First-principles data

We ran r2SCAN on the (0001) face of Sn3Co2 in P63/mmc, hexagonal (12.6 Å film) and found that its average distance from each atom to its closest neighbor is 2.531 angstrom, its height difference between the highest and lowest nuclei in the film is 10.66 angstrom and its minimum atomic pair distance r_min is 2.435 angstrom. We ran r2SCAN on the (0001) face of Mn2MgF6 in R-3, rhombohedral (15.2 Å film) and found that its average distance from each atom to its closest neighbor is 1.987 angstrom and its minimum atomic pair distance r_min is 1.893 angstrom. We ran r2SCAN on the (11-20) surface of YNi4ZnSn2 in R-3m (6.3 Å film) and found that its average distance from each atom to its closest neighbor is 2.495 angstrom, its height difference between the highest and lowest nuclei in the film is 4.521 angstrom and its minimum atomic pair distance r_min is 2.373 angstrom. When the (0001) face of SnIn3Au3 in R-3, rhombohedral (11.3 Å film) is calculated with r2SCAN, the average distance from each atom to its closest neighbor is 2.779 angstrom, the height difference between the highest and lowest nuclei in the film is 9.310 angstrom and the minimum atomic pair distance r_min is 2.754 angstrom.